Calculated properties

4H-carborundum in P6_3mc, No. 186, chlorine incorporated on the carbon sublattice neighboring scandium incorporated on the silicon sublattice, 4H polytype, charge -1, spin 1/2, on the hexagonal site of C and the quasi-cubic site of Si, about C1 symmetry, nucleus: C with 4 Si at 1.88 to 1.89 Å, 4.38 Å from the atom with the most spin by HSE06 → carbon-13 contact hyperfine coupling 23.7 MHz, anisotropic ¹³C HFC A_aniso (A∥ = A_iso + 2A_aniso) 1.41 MHz, N↑ − N↓ in the atom's Voronoi cell 0.015 electrons, s-projected spin magnetization within the atom's PAW sphere 0.003 electrons, l = 1 component of the spin population in the atom's PAW sphere 0.007 electrons
cubic diamond (carbon), substitutional magnesium neighboring substitutional tin, charge +2, spin 1, about C3v symmetry, nucleus: C with 4 C at 1.52 to 1.55 Å, 2.37 Å from the atom with the most spin, mean of 6 alike by PBEsol on HSE06 geometries (remark: probably depends on the cell's size) → carbon-13 contact hyperfine coupling 3.27 MHz, anisotropic ¹³C HFC A_aniso (A∥ = A_iso + 2A_aniso) 1.51 MHz, N↑ − N↓ in the atom's Voronoi cell 0.021 electrons